Calculated properties

Within r2SCAN-D4/SMD//B3LYP-D4, the aqueous cleavage of the Si-Si bond of SiH(OSiH3)(SiH3)-SiH3 (a cluster model of silicon's native oxide) by OH⁻ with N(CH3)4⁺ (3 further explicit waters, etchant at 1 mol/L, its parts already together, associative path) (remark: this method missed its lab check) is found to have a Gibbs free energy of the reactant complex relative to the separated reactants at 25 °C of 25.2 kJ mol⁻¹, a ΔG of the first intermediate (adduct) vs. separated reactants at 25 °C of 7.3 kJ mol⁻¹, a ΔG‡ of TS2 (Si–Si scission, 25 °C) measured from the separated reactants of 17.4 kJ mol⁻¹, a ΔG(IM2) relative to isolated reactants (bond cleaved, new group on central atom, T = 25 °C) of 0.1 kJ mol⁻¹ and a relative Gibbs energy of the post-reaction complex (25 °C, separated reactants as zero) of -101.9 kJ mol⁻¹.

Within ωB97M(2) with measured sublimation enthalpies and rev-vdW-DF2's formation energy of the solid, the reaction Sc(Me-amd)Cp2(g) + 3 [AlCl3]2(g) + 8 H2(g) → Al3Sc(s) + Al(Me-amd)Cl2(g) + 2 AlCp(g) + 16 HCl(g) (Me-amd: N,N'-dimethylacetamidinate) (remark: the same calculation in ωB97M-V missed its lab check) is found to have a heat of reaction at 298 K (ΔH) of 22.43 eV.

aqueous oxalic acid attack breaking the Ga-N bond of Ga(OH)$_2$(H$_2$O)-NHGa(OH)$_2$(H$_2$O) (GaN cluster model) (3 additional explicit water molecules, 1 M etchant, pathway in which the metal first binds the incoming group) was studied in ωB97M-V/SMD//B3LYP-D4 (remark: this method missed its lab check; the change with temperature is unreliable; rough, as its top isn't a saddle; the metal has fewer neighbors than in many solids, so may react far more easily than its film; the metal may hold too few waters; ωB97M-V's barriers on metals are below measured ones; forms with a further bridge, which can be much lower, were left out), where its Gibbs free energy barrier at 80 °C (largest rise from the reactants or any preceding minimum) equals 76.4 kJ mol⁻¹ and its log₁₀(k$_{TST}$/s⁻¹) per bond (80 °C, [etchant] = 1 M) equals 1.6.

Within HSE06, N3≡Ga• + NH$_2$ near the polar-face SiO$_2$/GaN interface (0.7 Å from the SiO$_2$/Ga-face GaN(0001) interface (interface 1), on the GaN side) (remark: one site in one model; the passivant also bonds to other atoms; its depth differs with its charge) is found to have a M$_{tot}$ (spin) for charge state +2 of 0.00 μ_B.

Within DD-PBE0 on HSE06 geometries, Cu on Zn's site next to Mg on Zn's site in wurtzite ZnO in P63mc (charge 0, spin 1/2, about C1 symmetry) is found to have a sum of Cu atomic spin populations of 0.80 electrons, a sum of Mg atomic spin populations of 0.00 electrons, a sum of O atomic spin populations of 0.19 electrons and a sum of Zn atomic spin populations of 0.01 electrons.

outward C transport at the C49-TiSi$_2$(021) surface terminated by Si (axes a < c < b, 1.2 C atoms/nm², from its most stable site up to 2.37 Å deep to that on the surface) was studied in rev-vdW-DF2 (remark: not checked against measurements; the real surface would probably be partly covered by its own adatoms), where its overall activation barrier E$_a$ (not ZPE-corrected) equals 0.68 eV, its ZPE correction to E$_a$ equals -0.05 eV and its pre-exponential factor at 300 °C equals 9.6e+12 s⁻¹.

A Mg-for-Ga substitution next to a Fe-for-Ga substitution (Mg$_{\mathrm{Ga}}$–Fe$_{\mathrm{Ga}}$) in wurtzite GaN (charge -1, spin 5/2, about Cs symmetry, nucleus: Ga with 4 N at 1.94 to 1.95 Å, 3.19 Å from the atom with the most spin, mean of 2 alike) was studied in DD-PBE0 on HSE06 geometries, where its ⁶⁹Ga quadrupole coupling constant equals 1.52 MHz and its Voronoi spin population of the atom equals 0.009 electrons.

Within r2SCAN on HSE06 geometries, a Cl-for-C substitution next to a B-for-Si substitution (Cl$_{\mathrm{C}}$–B$_{\mathrm{Si}}$) in 4H-CSi (4H polytype, charge -1, spin 1/2, on the hexagonal site of C and the quasi-cubic site of Si, about C1 symmetry, nucleus: Si with 3 C at 1.83 to 1.84 Å and 1 Cl at 2.44 Å, with the most spin) is found to have a Voronoi spin population of the atom of 0.305 electrons.

An O atom (bonded to 1 In and 2 Ga at 1.87 to 2.14 Å) in amorphous In-Ga-Zn oxide (In:Ga:Zn = 2:3:1) (defect-free, quenched sample 8) was studied in HSE06 on r2SCAN geometries (remark: such values missed their lab check; a learned potential made the glass), where its C_Q(¹⁷O) equals 5.86 MHz.

Within r2SCAN molecular dynamics, the recoil ejection of Ir from the surface of pristine iridium (111) surface (E$_{recoil}$ = 9.783 eV, directed along the outward normal, on the topmost Ir (9 Ir–Ir bonds to the slab), A$_{cell}$ = 0.76 nm², T = 0 K, single run) is found to have a restoring force on Ir at 190.19 fs of 0.86 eV/Å and a restoring force on Ir at 250.19 fs of 0.37 eV/Å.

The band of the O-H stretch of OH bonded to La (2 modes per cell) at the reacting site before the step La-O-H* + Hf(NMe2)4 → La-O-Hf(NMe2)3* + HNMe2 (earlier: LaCp3 binds at O-H and loses Cp as CpH, then H2O replaces the grafted group's Cp with OH, releasing CpH (twice)) on alpha-cristobalite SiO$_2$ (101) surface carrying 4.9 × 10¹⁴ single silanols/cm² (A$_{cell}$ = 1.6 nm²) was studied in r2SCAN+rVV10 (remark: not checked against measurements; other bonds also changed, which the equation doesn't show), where its infrared intensity per cell for polarization perpendicular to the surface equals 46 km/mol.

Within LC-ωPBE-D3(BJ)/SMD//B3LYP-D4, the aqueous cleavage of the Si-O bond of Si(OSiH3)(CH3)2-OSiH3 (a cluster model of a low-k organosilicate) by H2PO4⁻ (3 further explicit waters, etchant at 1 mol/L, associative path) (remark: this method missed its lab check; the change with temperature is unreliable) is found to have a log₁₀(k$_{TST}$/s⁻¹) per bond (80 °C, [etchant] = 1 M) of -1.4 and a log₁₀(k$_{TST}$/s⁻¹) per bond (160 °C, [etchant] = 1 M) of -0.7.

Within r2SCAN+rVV10, the ligand transfer F* + Si(CH3)3(NMe2) → NMe2* + SiF(CH3)3, which hands NMe2 to a top Al atom (originally bonded to 2 O and 2 F) on amorphous Al$_2$O$_3$ film surface carrying 7.2 fluorine atoms per nm² (A = 1.11 nm² per surface cell) (remark: this method missed its lab check on barriers; a higher saddle may lie on the way; one patch of a glass that a learned potential made; the surface is metastable, as it has a lower form) is found to have an E$_a$ from the adsorbed state of 1.07 eV, a transition state energy with respect to the separated reactants of -0.22 eV, a reverse activation energy from the adsorbed products of 0.28 eV and an overall energy barrier, desorption included (largest energy rise from any state to any later state) of 1.18 eV.

An O atom (bonded to 1 In and 2 Ga; 3.88 Å from the defect) at an O vacancy (charge +2; the missing O was bonded to 3 Ga; nearest metals Ga at 1.6 Å, Ga at 2.3 Å, Ga at 3.0 Å, Ga at 3.2 Å and Ga at 3.3 Å) in a-InGaZnO (In:Ga:Zn = 1:4:1) was studied in HSE06 on r2SCAN geometries (remark: such values missed their lab check; a learned potential made the glass; includes a lasting rearrangement of the glass), where its C_Q(¹⁷O) equals 6.07 MHz.

Within r2SCAN+rVV10, the reaction O-H* + BH3 → O-BH2* + H2 (first ligand exchange) on hydroxylated monoclinic-phase HfO$_2$($\bar{1}$11) at 2.3 terminal plus 2.3 bridging OH per nm² (lateral cell size 1.31 nm²) (remark: other bonds change too) is found to have a H–H separation in the transition state (bond formed in the reaction) of 0.79 Å, a TS bond length of the new B-O bond of 1.35 Å, a TS bond length of the scissile O-H bond of 1.74 Å, a TS bond length of the scissile B-H bond of 1.67 Å and a lower bound on the magnitude of the TS imaginary frequency of 247 cm⁻¹.

The band of the rock of CH3 bonded to Si (mixed with the antisymmetric Si-N stretch of N bonded to three Si; skeletal bend at Si bonded to three C and N; the 2nd highest in wavenumber of 4 such; one mode per cell) at the reacting site after the step N-H* + SiMe3(NMe2) → N-SiMe3* + HNMe2 on amorphous Si3N4 with 4.3 NH2 and 4.3 NH per nm² (1.2 nm² cell) was studied in rev-vdW-DF2 (remark: not checked against measurements; one small patch, and a learned potential made the glass; the product may have lower forms), where its infrared intensity per cell for polarization perpendicular to the surface equals 0.5 km/mol.

Within r2SCAN, an In atom (bonded to 6 O; 3.99 Å from the defect) at an O vacancy (charge 0; the missing O was bonded to 3 In; nearest metals In at 1.9 Å, In at 2.0 Å, In at 2.5 Å, Zn at 3.0 Å and Zn at 3.1 Å) in amorphous indium-zinc oxide (2:1 In:Zn) (remark: not checked against measurements; a learned potential made the glass; with the core hole its sign may differ) is found to have an In 1s binding energy shift in the initial-state approximation, relative to the In mean in the pristine film of 0.51 eV and an In 1s BE shift (initial state only, same atom, defective minus pristine) of 0.34 eV.

Pnma NiSi(010) ∥ TaN(0001) (WC-type, Ta-terminated) coincidence interface with P on an Ni site (substituting on the most open Ni site, one solute atom per 1.42 nm², matched at 5:19 surface cells, rotated by 7.4°, TaN strained by 3.5% and -3%) was studied in r2SCAN (remark: not checked against measurements; an idealized interface, with no sites tried inside the TaN), where its energy of the segregated solute minus that of the solute on a substitutional site in bulk NiSi equals -2.40 eV.

Within PBEsol on HSE06 geometries, a Ga-for-Zr substitution next to a F-for-O substitution (Ga$_{\mathrm{Zr}}$–F$_{\mathrm{O}}$) in monoclinic O$_2$Zr (charge state -1, total spin 1/2, O site with CN = 3 (avg. O–Zr 2.09 Å), point group ≈ C1) (remark: this charge is never the stable one) is found to have a sum of F atomic spin populations of 0.04 electrons, a sum of Ga atomic spin populations of 0.41 electrons, a sum of O atomic spin populations of 0.36 electrons and a sum of Zr atomic spin populations of 0.19 electrons.

the intermediate in the aqueous cleavage of the Si-O bond of Si(OH)3-OSi(NH2)3 (a cluster model of silicon oxynitride) by OH⁻ (3 further explicit waters, etchant at 1 mol/L, associative path; at this point: adduct) was studied in ωB97M-V/SMD//B3LYP-D4, where its WBI of the Si–O bond to the leaving group equals 0.49, its IAO charge on the central Si atom equals 1.85 e and its IAO charge on the leaving O equals -1.01 e.

Within HISS, a vacancy of Ga next to interstitial H in zinc-blende GaAs in F-43m (net spin 1 μB at charge -1 and 0 μB at charge -2) (remark: this method missed its lab check) is found to have a (-1/-2) level relative to the valence band maximum of 0.66 eV and a (-1/-2) level's depth below the conduction band minimum of 1.06 eV.

the gas-phase ligand exchange Ni(CH2CHCH2)Cp + GeH4 → NiHCp + GeH3CH2CHCH2 was studied in collision-limit rate theory on CCSD(T)//ωB97X-D3(BJ) (remark: not checked against measurements; no saddle was found, and the real rate may be far lower; a large T1 diagnostic; needs a change of spin, so may be far slower; a second search found a slower path, over a saddle), where its log10 of the upper-bound rate coefficient in cm³/(molecule·s) at the high-pressure limit (HPL) for the singlet route at 100 °C equals -29.9, its log10 of the upper-bound rate coefficient in cm³/(molecule·s) at the high-pressure limit (HPL) for the singlet route at 200 °C equals -24.8, its log10 of the upper-bound rate coefficient in cm³/(molecule·s) at the high-pressure limit (HPL) for the singlet route at 300 °C equals -21.4 and its log10 of the upper-bound rate coefficient in cm³/(molecule·s) at the high-pressure limit (HPL) for the singlet route at 400 °C equals -19.0.

Within PBEsol ΔSCF on HSE06 geometries, an added N atom (bonded to 1 O at 1.50 Å, 1 Si at 1.74 Å and 1 In at 2.12 Å; 1.6 Å into the amorphous SiO2 from the interface) at an O vacancy with added N (charge +1; 1.6 Å into the amorphous SiO2 from the interface) in a stack of bilayer model 2 of a-SiO$_2$ on top of a-InGaZnO$_4$ (remark: atoms' shifts narrowly missed their lab check; one small model of the interface; a final state kept from drawing electrons into an empty level) is found to have a XPS binding energy of N 1s from the valence-band edge of amorphous InGaZnO$_4$, with single-line calibration to experiment of 397.90 eV.

Within G0W0@ωB97X-D3(BJ)//ωB97X-D3(BJ), gaseous PbOCl2 (name: dichlorooxolead) is found to have an electron binding energy of occupied level 1, numbered downward from the highest with degenerate levels taken together of 10.9 eV.

Within RPBE, an ordered alloy with Ir substituting for 1 of 16 Mo atoms in Mo in Im$\bar{3}$m (Mo$_{15}$Ir cell in Pm-3m, no net charge) is found to have a mean lattice parameter ⟨a⟩ (host-cell basis) of 3.171 Å.

A Zn atom (bonded to 4 O; 2.95 Å from the defect) at interstitial H (charge -1; as a hydroxyl; nearest metals Ga at 2.4 Å, In at 2.8 Å, Zn at 2.9 Å, Zn at 3.0 Å and Ga at 3.6 Å) in a-InGaZnO (In:Ga:Zn = 3:2:1) was studied in HSE06 on r2SCAN geometries (remark: such values missed their lab check; a learned potential made the glass; it may ionize in a larger cell; metals trap two of the electrons, and in HSE06 such forms are almost never as stable as charge +1; includes a lasting rearrangement of the glass), where its ⁶⁷Zn quadrupolar coupling constant C_Q equals 26.6 MHz.

Al_3 on unpassivated Ge(100) p(2×2) (buckled-dimer reconstruction) (most stable configuration found, no reaction with the surface) was studied in PBEsol (remark: the same calculation in r2SCAN+rVV10 missed its lab check; may include a change of the surface itself; the intact adatom is only metastable), where its island binding energy per atom with respect to well-separated adatoms (> 0 if bound) equals 0.55 eV and its energy required to detach a single atom from the cluster onto the bare surface as an isolated adatom equals 0.47 eV.

Within r2SCAN+rVV10, the reaction P-O + HCl → P-Cl + H-O of one molecule with one P-O bond in borophosphosilicate glass with three B and two P to 14 Si (modelled as Si28B6P4O75) (at one 1.57 Å bond picked as typical, with the attacked P bonded to 4 O, and the leaving O to 1 P and 1 Si at an angle of 123° to the bond) (remark: this method missed its lab check on reaction energies; the glass is a bond-switching model) is found to have a ΔE$_r$ with respect to the isolated gas molecule and the empty glass host (exothermic if < 0) of 0.66 eV.

Within LAK + Landauer transport, Sc at the Σ3(111)[1$\bar{1}$0] symmetric tilt CTB of fcc Cu (solute in place of Cu, solute density per area 3.01 nm⁻²) (remark: the same calculation in r2SCAN missed its lab check on pure metals' clean boundaries; the solute hardly binds there; the solute's site lies off the boundary plane; may not be converged) is found to have an added area-specific resistance vs. the undoped boundary of 0.259 fΩ m², a specific resistance of 0.285 fΩ m², a mean electron reflectance of 24.1 % and an area-normalized Landauer conductance of 0.8458 ×10¹⁵ S/m².

Within r2SCAN, AlAs in F$\bar{4}$3m (shear plane (111), shear direction [11$\bar{2}$], constant isotropic confining pressure 4 GPa, all other stresses relaxed, stress and strain zeroed after pressurization) is found to have a smallest aluminum–arsenic separation at maximum stress between atoms that were neighbours at zero strain of 2.41 Å and a d$_{max}$(Al–As) at peak stress over pairs that are neighbors at zero strain of 2.48 Å.

Within PBEsol on r2SCAN geometries, Hf on Ru's site in Ru2Al3 in I4/mmm (rich limits set by the pure elements or spontaneous vacancies, ignoring other compounds) (remark: not checked against measurements) is found to have a solution energy of Hf under Ru-rich conditions, relative to bulk Hf of 1.33 eV and a solution energy of Hf under Al-rich conditions, relative to bulk Hf of -0.35 eV.

Within rev-vdW-DF2, Co_2 cluster on Si(111):H with each top-layer Si atom bonded to one H (most stable structure found, including reactions with the surface) (remark: the same calculation in r2SCAN+rVV10 missed its lab check; an atom lies within the surface; the lowest form lies wholly beneath the top layer; it reacts with the surface, and a lower structure may well be missing) is found to have an island binding energy per atom with respect to well-separated adatoms (> 0 if bound) of 0.26 eV and an energy per atom above the bulk-metal reference of 1.33 eV.